Task: estimate the HSE06 ΔSCF on r2SCAN geometries result for a metal with a share of the trapped electrons at an O vacancy (charge 0) in InGaZnO4 in a low-density amorphous state at 5.24 g/cm³ (remark: not checked against measurements; a learned potential made the glass; some sites aren't minima in HSE06; some sites include a lasting rearrangement of the glass).
Answer: average Ga 2p chemical shift at 24 gallium sites from the mean gallium binding energy in the defect-free film -0.37 eV, minimum Ga 2p core-level shift (CLS) across 24 Ga sites, referenced to the mean Ga binding energy in the defect-free film -0.76 eV, Eb(Ga 2p, highest of 24 Ga sites) − Eb(Ga 2p, defect-free film mean) 0.16 eV, Ga 2p binding energy shift scatter (1σ, 24 sites where the selected atom is Ga) 0.27 eV, average Zn 2p chemical shift at 15 zinc sites from the mean zinc binding energy in the defect-free film 0.08 eV and minimum Zn 2p core-level shift (CLS) across 15 Zn sites, referenced to the mean Zn binding energy in the defect-free film -0.54 eV